- gas-phase reaction Al(CH3CH(CH2)CH3)2(MeCp) → Al(CH3CH(CH2)CH3)(MeCp)(CH3) + CH3CHCH2: RPBE//PBE0-D3(BJ) (remark: not checked against measurements) ΔHr(T = 298 K) 36.8 kJ/mol
- gas-phase reaction HF + Si(OH)(OSiH3)3 → H2O + SiF(OSiH3)3, second reactant: a molecular model of a lone silanol; surface modeled: silica: ωB97M-V//ωB97X-D3(BJ) (remark: not checked against measurements) ΔHr(T = 298 K) -38.9 kJ/mol, molar Gibbs energy change on reaction at 100 °C and a pressure of 1 bar -35.7 kJ/mol, molar Gibbs energy change on reaction at 200 °C and a pressure of 1 bar -35.0 kJ/mol, molar Gibbs energy change on reaction at 300 °C and a pressure of 1 bar -34.2 kJ/mol, molar Gibbs energy change on reaction at 400 °C and a pressure of 1 bar -33.3 kJ/mol
- gas-phase reaction Al(CH3CH(CH2)CH3)Br2 → AlHBr2 + CH3C(CH2)CH3: PBE0-D3(BJ) (remark: the same calculation in ωB97M-V missed its lab check) ΔHr(T = 298 K) 124.4 kJ/mol, entropy change on reaction at a temperature of 298 K and a pressure of 1 bar 159 J/(mol K)
- gas-phase reaction Y(NEtMe)3 + NH3 → Y(NH2)(NEtMe)2 + HNEtMe: CCSD(T)//PBE0-D3(BJ) (remark: not checked against measurements) 298 K reaction enthalpy 0.7 kJ/mol
- gas-phase reaction CH3N(CH3)CH2CHNCH3 → CH3NCHCH2 + N(CH3)2: optB88-vdW//PBE0-D3(BJ) (remark: not checked against measurements) ΔHr(T = 298 K) 255.4 kJ/mol
- gas-phase reaction InCl2(NiPr2) → InCl2(NHiPr) + propene: ωB97M-V//PBE0-D3(BJ) (remark: not checked against measurements) 298 K reaction enthalpy 71.2 kJ/mol, reaction Gibbs free energy at 298 K and 1 bar 15 kJ/mol, reaction Gibbs free energy at 500 K and 1 bar -25 kJ/mol, reaction Gibbs free energy at 700 K and 1 bar -64 kJ/mol
- the gas-phase reaction Ir(EtCp)(chd) → Ir(cyclo[C(CH2)CHCHCHCH])(chd) + CH3, chd: 1,3-cyclohexadiene: r2SCAN-D4//PBE0-D3(BJ) (remark: not checked against measurements) ΔHr(T = 298 K) 296.9 kJ/mol
- the gas-phase ligand exchange MoH2Cp2 + AlH3 → MoH3Cp + AlH2Cp: ωB97M-V//ωB97X-D3(BJ) (remark: not checked against measurements) ΔHr(T = 298 K) 234.7 kJ/mol, molar Gibbs energy change on reaction at 100 °C and a pressure of 1 bar 202.4 kJ/mol, molar Gibbs energy change on reaction at 200 °C and a pressure of 1 bar 193.6 kJ/mol, molar Gibbs energy change on reaction at 300 °C and a pressure of 1 bar 184.6 kJ/mol, molar Gibbs energy change on reaction at 400 °C and a pressure of 1 bar 175.5 kJ/mol
- ligand redistribution WCl₆(g) + SiH(CH₃)₃(g) → WHCl₅(g) + SiCl(CH₃)₃(g): PBE0-D3(BJ)//ωB97X-D3(BJ) (remark: not checked against measurements) ΔHr(T = 298 K) -30.8 kJ/mol
- gas-phase reaction Al(iPr-amd)Cl2 → Al(CH3CH(CH3)NC(CH3)NCHCH3)Cl2 + CH3, iPr-amd: N,N'-diisopropylacetamidinate: optB88-vdW//PBE0-D3(BJ) (remark: not checked against measurements) ΔHr(T = 298 K) 299.9 kJ/mol
- gas-phase reaction Al(N(CH3)2)2(CH3) → Al(N(CH3)2)(CH3N)(CH3) + CH3: rev-vdW-DF2//PBE0-D3(BJ) (remark: not checked against measurements) ΔHr(T = 298 K) 353.5 kJ/mol
- the gas-phase reaction B(NEtMe)3 → BH(NEtMe)2 + MeN=CHMe: PBE0-D3(BJ) (remark: not checked against measurements) 298 K reaction enthalpy 144.6 kJ/mol, reaction entropy at a temperature of 298 K and a pressure of 1 bar 196 J/(mol K)